Simulation summary

Crystal & Space group & System & Theory & Result \\
\hline
tetragonal SrMgTi$_{2}$N$_{4}$ & P4mm, tetragonal & - & HSE06 & calculated band gap 1.97 eV \\
tetragonal Ru$_{2}$CoNiAl$_{4}$ & P4/mmm, tetragonal & P4/mmm site ordering, fraction of unlike pairs = 100% & PBEsol & mean density of states in a window of roughly ±0.4 eV centred on E$_{F}$ 0.338 states/eV per atom \\